First-principles data

r2SCAN+rVV10 predicts that neutral nitrogen in an interstitial position in Ru3CoNiAl5 (space group No. 99) (40 atoms per supercell, pure elements as reference) has a formation energy of 0.9 eV.